Computed values

With r²SCAN, we obtain for the MoN4Ti4 (001) surface (space group I4/m) a surface energy of 1.76 J/m².